First-principles data

rhombohedral Al₉Pd₅Ag in R3 by DFT-PBEsol → mean density of states in a window of roughly ±0.4 eV centred on E_F 0.221 states/eV per atom, Ag₂Al₃–Pd₂Al₃ mixing energy (P3̄m1 endmembers as reference) -18.32 meV atom⁻¹